Task: estimate the r2SCAN+rVV10 result for a top In atom (originally bonded to 5 O) carrying 1 hfac (the surface has 1 H on its O atoms) on pristine bixbyite In2O3(111) surface (surface unit cell of 1.78 nm²) (remark: a state may be metastable).
Answer: Bader charge of the In atom 1.97 e, total Bader charge of the ligands -0.85 e, outward displacement of the In atom 0.05 Å, length of the In atom's shortest bond to the surface 2.11 Å and number of the In atom's remaining bonds to the surface 5